{"compound": "α-Al2O3", "space_group": "R-3c", "system": "C on O's site next to Ca on Al's site, charge 0, spin 1/2, about C1 symmetry, nucleus: O with 1 C at 1.51 Å and 3 Al at 1.86 to 2.20 Å, 1.51 Å from the atom with the most spin", "method": "r2SCAN on HSE06 geometries", "remark": "this charge is never the stable one", "quadrupole coupling eQVzz/h of ¹⁷O [MHz]": -9.07, "net spin on the atom (in its Voronoi cell) [electrons]": 0.056}
{"compound": "m-hafnium dioxide", "system": "nearest-neighbor Ta_Hf–Nᵢ pair, charge -3, spin 1/2, about C1 symmetry, nucleus: O with 3 Hf at 2.04 to 2.19 Å, part of the defect, 3.21 Å from the atom with the most spin", "method": "r2SCAN on HSE06 geometries", "quadrupole coupling eQVzz/h of ¹⁷O [MHz]": 1.99, "net spin on the atom (in its Voronoi cell) [electrons]": 0.038}
{"compound": "monoclinic zirconium oxide", "space_group": "P2₁/c", "system": "Ta_Zr, charge 0, spin 1/2, about C1 symmetry, nucleus: O with 1 Ta at 2.05 Å and 2 Zr at 2.05 to 2.17 Å, 2.05 Å from the atom with the most spin", "method": "r2SCAN on HSE06 geometries", "quadrupole coupling eQVzz/h of ¹⁷O [MHz]": -1.22, "net spin on the atom (in its Voronoi cell) [electrons]": 0.027}